DFT results

Within DFT (r2SCAN), chromium niobium fluoride (CrNbF6) [P4/mmm, no. 123] is found to have an electronic density of states near the Fermi level (within about 0.4 eV) of 0.326 states/eV per atom, a spin polarization near the Fermi level of -43.89 % and a maximum spin magnetic moment on a single atom of 3.142 Bohr magnetons.
Within r²SCAN+rVV10, a (110) slab of Ni-Cu compound Ni3Cu [P4/mmm, no. 123] (5.2 Å thick film) is found to have an electronic density of states near the Fermi level (within about 0.2 eV) of 1.117 states/eV per atom, a spin polarization near the Fermi level of -72.24 % and a maximum spin magnetic moment on a single atom of 0.862 Bohr magnetons.